Relaxed structures from a DFT study of Cu on In's site at the P core of the perfect 60° dislocation in InP (F-43m)

They can include metastable forms and reference structures, such as a clean host or a free molecule. Learned potentials proposed many of the starting structures, and made any amorphous part.

The defect in the dipole's cell (CuIn287P288, charge +1, net moment 1 μB), relaxed in r2SCAN:
576
Lattice="19.6787 -20.5315 -0.9592 23.5939 20.5315 0.4259 0 0 16.707" pbc="T T T"
P 25.751 -0.466 -0.317
In 19.023 -2.965 -0.068
P 11.38 -0.759 -0.068
P 16.67 -3.865 0.017
P 23.928 -3.843 -0.042
In 26.341 -2.984 -0.037
P 21.711 -7.253 0.129
In 24.118 -6.405 0.104
P 31.574 -3.561 0.105
P 21.537 -17.537 0.201
In 23.998 -16.676 0.183
P 24.147 -14.103 0.225
In 26.594 -13.279 0.238
P 26.647 -10.684 0.206
In 21.781 -9.815 0.202
In 29.074 -9.798 0.24
P 29.088 -7.184 0.156
In 16.892 -6.413 0.19
In 31.516 -6.217 0.207
In 16.815 -16.692 0.261
P 16.959 -14.139 0.327
In 19.349 -13.241 0.255
P 19.382 -10.682 0.254
P 14.531 -7.306 0.339
In 12.025 -3.197 0.318
In 14.614 -9.844 0.361
In 34.205 -2.887 0.412
P 12.233 -10.695 0.516
In 9.792 -6.592 0.618
P 42.199 -0.469 0.57
In 37.481 0.437 0.61
P 7.39 -7.328 0.747
P 35.006 -0.411 0.692
P 9.736 -4.096 0.761
P 38.006 2.958 0.764
In 5.386 -2.934 0.895
In 33.448 4.07 0.937
In 35.854 7.315 0.879
P 33.439 6.577 0.994
P 6.155 -0.458 1.084
In 8.694 0.396 1.103
In 1.4 0.454 1.073
P 31.091 3.184 1.069
In 31.007 10.687 1.095
P 9.245 2.917 1.196
In 28.655 7.352 1.173
P 28.612 9.876 1.201
P 11.775 6.294 1.295
P 26.306 6.423 1.308
P 14.21 9.846 1.277
P 21.487 9.82 1.348
In 16.648 10.687 1.338
In 23.886 10.698 1.306
P 16.73 13.268 1.335
P 23.957 13.254 1.34
In 26.351 14.159 1.284
In 11.794 3.668 1.351
In 26.441 3.879 1.367
P 19.115 6.402 1.402
In 14.191 7.237 1.351
In 21.521 7.26 1.381
In 19.179 14.102 1.369
P 19.418 16.662 1.433
P 26.566 16.707 1.374
In 21.884 17.55 1.429
P 16.853 2.977 1.483
P 24.098 2.962 1.486
In 19.265 3.841 1.5
P 14.907 -0.514 1.591
P 22.132 -0.457 1.749
P 29.317 -0.413 1.733
In 17.268 0.433 1.674
In 24.505 0.429 1.731
P 20.257 -3.842 2.039
In 22.646 -2.984 2.013
In 31.424 0.862 2.034
P 27.676 -3.797 2.086
In 15.483 -3.005 2.099
In 30.119 -2.889 2.133
P 25.374 -7.244 2.202
In 20.48 -6.397 2.203
In 27.795 -6.375 2.225
P 17.949 -17.578 2.336
In 20.366 -16.662 2.287
P 20.529 -14.102 2.335
In 22.945 -13.234 2.305
P 22.994 -10.667 2.289
P 30.276 -10.716 2.345
In 18.187 -9.82 2.341
In 25.416 -9.821 2.281
P 18.097 -7.266 2.278
P 32.729 -7.153 2.319
In 15.808 -13.245 2.415
P 15.808 -10.704 2.431
P 13.204 -3.985 2.408
In 13.351 -6.51 2.456
In 35.203 -6.382 2.46
P 35.395 -3.804 2.506
In 11.036 -9.897 2.624
In 37.916 -2.989 2.561
P 10.992 -7.383 2.687
P 38.584 -0.485 2.686
In 41.043 0.424 2.652
In 34.056 0.684 2.821
In 6.277 -6.437 2.86
In 8.764 -3.149 2.918
In 36.951 3.924 2.863
P 37.011 6.453 2.949
P 6.371 -3.899 2.986
P 34.559 3.167 3.002
In 32.255 7.376 3.099
P 2.53 -0.432 3.171
In 5.025 0.448 3.187
P 5.5 2.989 3.246
In 29.913 4.047 3.17
P 29.865 6.556 3.248
P 32.211 9.889 3.166
P 9.547 -0.711 3.315
In 8.004 3.772 3.289
P 8.113 6.363 3.304
In 27.441 10.727 3.303
In 10.565 7.197 3.374
In 25.11 7.283 3.401
P 17.863 9.822 3.432
P 25.064 9.832 3.389
In 20.285 10.675 3.437
In 13.002 10.756 3.352
P 27.477 13.265 3.364
In 22.787 14.118 3.436
P 13.142 2.871 3.461
P 27.641 3.013 3.46
In 15.561 3.81 3.546
P 15.453 6.389 3.454
P 22.73 6.398 3.473
In 17.877 7.249 3.482
P 20.369 13.239 3.454
P 23.032 16.673 3.51
In 25.46 17.593 3.477
In 13.586 0.313 3.591
P 20.506 2.972 3.607
In 22.889 3.844 3.563
P 18.51 -0.447 3.813
In 20.896 0.431 3.812
In 28.068 0.502 3.78
P 25.747 -0.467 3.851
P 23.922 -3.845 4.123
In 19.041 -2.969 4.113
In 26.336 -2.985 4.135
P 16.693 -3.869 4.207
P 21.706 -7.254 4.296
P 29.088 -7.182 4.332
In 24.114 -6.408 4.276
P 31.575 -3.56 4.282
P 21.525 -17.531 4.373
In 16.817 -16.693 4.431
In 23.978 -16.65 4.366
P 24.138 -14.085 4.397
In 26.583 -13.256 4.416
In 19.35 -13.245 4.429
P 19.379 -10.685 4.422
P 26.643 -10.669 4.38
In 21.779 -9.818 4.374
In 29.074 -9.795 4.416
In 16.902 -6.417 4.37
In 31.516 -6.217 4.384
P 11.448 -0.685 4.44
P 16.957 -14.139 4.489
In 14.628 -9.888 4.536
P 14.559 -7.359 4.515
In 12.055 -3.142 4.529
In 34.209 -2.886 4.588
P 12.237 -10.712 4.691
P 42.159 -0.469 4.737
In 9.811 -6.611 4.809
In 37.492 0.436 4.783
P 7.402 -7.333 4.93
P 35.015 -0.411 4.865
P 38.007 2.959 4.936
P 9.788 -4.116 4.981
In 5.367 -2.934 5.105
In 33.447 4.063 5.113
In 35.854 7.301 5.054
In 1.337 0.467 5.236
P 31.09 3.177 5.244
P 33.438 6.569 5.17
P 6.1 -0.455 5.333
In 31.01 10.681 5.273
In 8.643 0.385 5.436
P 9.227 2.898 5.422
In 28.656 7.35 5.351
P 28.613 9.875 5.379
In 11.791 3.615 5.523
In 26.442 3.88 5.543
P 11.774 6.257 5.479
P 26.307 6.423 5.485
In 14.185 7.222 5.526
P 14.205 9.834 5.455
P 21.482 9.815 5.525
In 16.643 10.68 5.515
In 23.88 10.694 5.484
P 16.725 13.262 5.511
P 23.949 13.25 5.52
In 19.173 14.097 5.543
In 26.342 14.152 5.467
P 19.109 6.392 5.58
In 21.515 7.254 5.558
P 19.404 16.659 5.605
P 26.554 16.701 5.565
In 21.864 17.546 5.597
P 16.844 2.96 5.667
P 24.1 2.962 5.662
In 19.258 3.83 5.679
P 14.865 -0.537 5.824
P 22.152 -0.46 5.926
P 29.313 -0.416 5.907
In 17.239 0.412 5.872
In 24.519 0.431 5.908
P 20.277 -3.848 6.217
In 22.662 -2.987 6.189
In 31.425 0.852 6.201
P 27.671 -3.798 6.26
In 15.518 -3.007 6.297
In 30.115 -2.89 6.307
P 25.369 -7.244 6.378
In 20.489 -6.402 6.38
In 27.791 -6.376 6.401
P 17.946 -17.574 6.514
In 20.364 -16.664 6.472
P 20.526 -14.102 6.514
In 22.943 -13.234 6.492
P 22.989 -10.666 6.467
P 30.274 -10.717 6.518
In 18.193 -9.83 6.516
In 25.412 -9.821 6.463
P 18.109 -7.278 6.454
P 32.728 -7.154 6.496
P 13.261 -4.062 6.547
In 15.814 -13.268 6.591
P 15.82 -10.732 6.608
In 13.37 -6.584 6.62
In 35.202 -6.383 6.638
P 35.395 -3.804 6.684
In 37.917 -2.988 6.741
In 11.041 -9.929 6.802
In 41.044 0.426 6.842
P 11.001 -7.418 6.873
P 38.585 -0.484 6.866
In 6.278 -6.448 7.038
In 34.057 0.68 6.993
In 36.952 3.917 7.039
In 8.789 -3.202 7.138
P 37.012 6.445 7.127
P 6.381 -3.91 7.174
P 34.558 3.163 7.179
P 2.422 -0.425 7.339
In 4.863 0.494 7.34
In 29.914 4.039 7.346
In 32.253 7.363 7.275
P 32.21 9.875 7.343
P 5.469 3.009 7.42
P 29.863 6.548 7.424
In 7.973 3.816 7.488
P 8.098 6.394 7.478
In 10.559 7.197 7.544
In 27.439 10.724 7.48
In 13 10.754 7.527
P 27.475 13.262 7.543
P 27.64 3.009 7.636
P 15.441 6.372 7.633
P 22.729 6.398 7.649
In 25.109 7.281 7.577
P 17.855 9.812 7.609
P 25.062 9.83 7.566
In 20.277 10.668 7.614
P 20.357 13.232 7.63
In 22.773 14.112 7.614
In 25.411 17.591 7.648
P 9.558 -0.774 7.72
P 13.113 2.841 7.672
In 15.551 3.792 7.729
In 22.891 3.845 7.739
In 17.868 7.238 7.658
P 22.996 16.668 7.683
P 20.509 2.971 7.785
In 13.668 0.327 7.901
P 18.541 -0.454 7.981
P 25.75 -0.468 8.032
In 20.918 0.432 7.984
In 28.071 0.5 7.959
P 23.925 -3.845 8.306
In 19.072 -2.973 8.294
In 26.339 -2.986 8.314
P 16.732 -3.888 8.383
P 21.707 -7.255 8.479
P 29.086 -7.182 8.506
In 16.917 -6.437 8.548
In 24.115 -6.407 8.455
P 31.573 -3.561 8.457
P 21.522 -17.53 8.559
In 16.817 -16.694 8.614
In 23.98 -16.661 8.571
P 24.138 -14.091 8.582
In 26.583 -13.263 8.615
In 19.349 -13.246 8.61
P 19.378 -10.685 8.606
P 26.641 -10.672 8.561
In 21.778 -9.818 8.555
In 29.071 -9.796 8.592
In 31.514 -6.217 8.559
P 16.956 -14.14 8.677
In 14.639 -9.922 8.712
P 14.582 -7.397 8.687
In 12.111 -3.435 8.684
In 34.207 -2.887 8.766
P 11.525 -0.928 8.754
P 12.241 -10.723 8.876
P 42.159 -0.468 8.931
In 9.803 -6.677 8.994
P 35.011 -0.412 9.043
In 37.488 0.435 8.963
P 7.389 -7.36 9.107
P 38.006 2.957 9.115
P 9.784 -4.188 9.193
In 35.855 7.29 9.234
In 5.311 -2.931 9.255
In 33.448 4.059 9.291
P 33.437 6.565 9.349
P 31.09 3.176 9.423
In 31.002 10.658 9.448
P 5.903 -0.419 9.453
In 1.341 0.468 9.461
In 28.652 7.34 9.526
In 8.333 0.435 9.612
P 9.163 2.901 9.585
P 14.202 9.831 9.631
P 28.605 9.863 9.555
In 26.332 14.153 9.64
In 11.732 3.629 9.709
In 26.441 3.875 9.72
P 11.757 6.265 9.654
P 26.302 6.418 9.662
In 14.175 7.218 9.703
In 21.517 7.256 9.735
P 21.48 9.815 9.702
In 16.64 10.677 9.692
In 23.878 10.693 9.661
P 23.941 13.248 9.694
P 16.723 13.26 9.689
In 19.171 14.096 9.723
P 26.51 16.702 9.728
P 16.849 2.965 9.848
P 24.099 2.958 9.839
P 19.11 6.397 9.756
P 19.403 16.658 9.787
In 21.864 17.548 9.788
In 19.263 3.837 9.854
P 14.966 -0.534 10.019
In 17.317 0.43 10.044
P 22.149 -0.461 10.111
P 29.315 -0.416 10.086
In 24.518 0.428 10.089
P 20.278 -3.848 10.41
P 27.674 -3.798 10.438
In 22.664 -2.987 10.374
In 31.425 0.854 10.385
In 15.566 -3.021 10.463
In 30.118 -2.89 10.485
P 22.99 -10.666 10.646
In 25.412 -9.817 10.64
P 18.109 -7.275 10.645
P 25.371 -7.241 10.557
In 20.491 -6.403 10.564
In 27.793 -6.376 10.577
P 17.944 -17.575 10.696
In 20.363 -16.664 10.657
P 20.526 -14.102 10.695
In 22.944 -13.234 10.672
P 30.273 -10.712 10.694
In 18.191 -9.829 10.701
P 32.728 -7.153 10.672
P 13.356 -4.159 10.723
In 15.813 -13.26 10.779
P 15.815 -10.721 10.809
In 13.406 -6.669 10.811
In 35.201 -6.382 10.815
P 35.394 -3.804 10.862
In 37.915 -2.989 10.921
In 11.04 -9.94 10.989
P 38.579 -0.484 11.047
In 41.037 0.426 11.028
P 11.015 -7.429 11.06
P 11.384 -0.895 11.12
In 6.262 -6.45 11.204
In 8.652 -3.095 11.225
In 34.058 0.68 11.174
In 36.953 3.916 11.219
P 6.3 -3.92 11.323
P 37.013 6.444 11.309
P 34.558 3.163 11.358
P 2.47 -0.428 11.546
In 29.913 4.041 11.524
In 32.253 7.362 11.455
P 32.209 9.874 11.522
In 4.95 0.462 11.648
P 5.49 2.997 11.611
P 29.862 6.549 11.602
P 9.303 -0.643 11.695
In 8.015 3.765 11.737
P 8.102 6.367 11.666
In 10.547 7.203 11.729
P 25.059 9.827 11.742
In 27.435 10.72 11.656
In 12.999 10.755 11.704
P 27.464 13.256 11.714
P 13.095 2.914 11.85
P 27.64 3.01 11.814
P 15.444 6.385 11.808
P 22.729 6.396 11.826
In 17.872 7.244 11.836
In 25.109 7.28 11.755
P 17.858 9.817 11.786
In 20.28 10.671 11.792
P 20.361 13.235 11.809
In 22.778 14.116 11.794
In 25.43 17.597 11.848
In 13.561 0.4 11.933
In 15.548 3.809 11.907
In 22.893 3.844 11.915
P 23.011 16.671 11.868
P 20.51 2.971 11.96
In 28.072 0.5 12.137
P 18.536 -0.451 12.177
P 25.752 -0.469 12.211
In 20.916 0.433 12.173
P 23.929 -3.846 12.488
In 19.063 -2.971 12.485
In 26.341 -2.987 12.493
In 24.118 -6.408 12.635
P 16.714 -3.868 12.593
P 31.575 -3.559 12.636
In 12 -3.207 12.605
P 21.526 -17.534 12.739
In 23.986 -16.659 12.739
P 26.642 -10.667 12.737
In 21.781 -9.819 12.734
P 21.71 -7.255 12.66
P 29.088 -7.179 12.684
In 16.911 -6.419 12.733
In 31.516 -6.215 12.736
In 16.816 -16.693 12.795
P 24.142 -14.089 12.76
In 26.589 -13.256 12.782
In 19.35 -13.245 12.79
P 19.381 -10.685 12.786
In 29.073 -9.792 12.768
P 16.957 -14.138 12.86
In 14.636 -9.899 12.919
P 14.576 -7.371 12.925
In 34.208 -2.886 12.944
P 12.244 -10.72 13.061
In 9.822 -6.563 13.142
P 42.163 -0.468 13.112
In 37.487 0.436 13.145
P 35.011 -0.411 13.224
P 7.416 -7.311 13.271
P 9.746 -4.047 13.266
P 38.006 2.958 13.296
In 5.374 -2.832 13.434
In 35.856 7.293 13.415
In 33.447 4.062 13.469
P 33.438 6.568 13.528
P 6.317 -0.43 13.597
Cu 8.641 0.395 13.638
In 1.348 0.459 13.642
P 31.089 3.179 13.6
In 31.018 10.698 13.623
P 9.208 2.683 13.743
In 28.661 7.358 13.704
P 28.622 9.884 13.73
P 11.763 6.275 13.827
P 26.311 6.427 13.839
P 14.205 9.837 13.806
In 23.884 10.699 13.837
In 26.35 14.17 13.817
In 11.65 3.637 13.885
In 26.445 3.883 13.897
P 19.111 6.394 13.932
In 14.177 7.224 13.88
In 21.517 7.257 13.911
P 21.485 9.817 13.878
In 16.642 10.683 13.869
P 16.726 13.265 13.866
P 23.957 13.256 13.871
In 19.174 14.099 13.901
P 26.575 16.717 13.908
P 16.844 2.972 14.017
P 24.103 2.964 14.016
In 19.262 3.832 14.03
P 19.407 16.66 13.965
In 21.869 17.548 13.967
P 14.796 -0.507 14.113
In 17.204 0.422 14.185
P 22.156 -0.459 14.288
P 29.313 -0.416 14.265
In 24.523 0.433 14.267
P 20.279 -3.846 14.591
P 27.675 -3.798 14.618
In 15.443 -2.999 14.625
In 22.664 -2.986 14.552
In 31.422 0.856 14.561
P 25.373 -7.244 14.737
In 20.49 -6.4 14.742
In 30.118 -2.89 14.663
In 20.366 -16.663 14.83
In 22.947 -13.236 14.848
P 22.993 -10.667 14.825
In 25.416 -9.821 14.82
P 18.11 -7.271 14.822
P 32.73 -7.15 14.849
In 27.794 -6.376 14.756
P 13.133 -3.926 14.829
P 17.947 -17.576 14.874
P 20.529 -14.102 14.873
P 30.275 -10.707 14.871
In 18.193 -9.823 14.877
In 15.812 -13.256 14.959
P 15.82 -10.719 14.996
In 13.336 -6.465 14.964
In 35.204 -6.38 14.992
P 35.397 -3.802 15.04
In 37.919 -2.988 15.099
In 11.038 -9.889 15.151
P 10.992 -7.371 15.216
P 38.584 -0.483 15.227
In 41.044 0.425 15.208
In 6.281 -6.426 15.377
In 8.744 -3.062 15.409
In 34.053 0.682 15.351
In 36.951 3.919 15.398
P 6.375 -3.894 15.48
P 9.519 -0.611 15.548
P 34.557 3.165 15.536
P 37.013 6.446 15.489
In 5.072 0.435 15.64
In 32.256 7.38 15.629
P 2.549 -0.434 15.692
In 8.033 3.755 15.745
In 29.915 4.049 15.701
P 32.213 9.894 15.697
P 5.512 2.985 15.77
P 8.113 6.359 15.824
P 29.867 6.558 15.779
In 27.443 10.731 15.831
In 10.553 7.209 15.892
In 25.111 7.284 15.93
P 25.067 9.833 15.918
In 13.002 10.759 15.879
P 27.482 13.268 15.888
P 13.124 2.928 15.983
P 27.642 3.015 15.991
P 15.454 6.401 15.984
P 22.731 6.398 16.002
In 17.88 7.254 16.011
P 17.864 9.825 15.962
In 20.286 10.677 15.968
P 20.369 13.24 15.984
In 22.787 14.12 15.967
P 23.03 16.674 16.041
In 25.454 17.601 16.002
P 20.507 2.973 16.136
In 15.558 3.827 16.076
In 22.891 3.845 16.091
In 13.605 0.415 16.18
P 18.499 -0.445 16.313
In 20.889 0.43 16.328
In 28.071 0.504 16.315
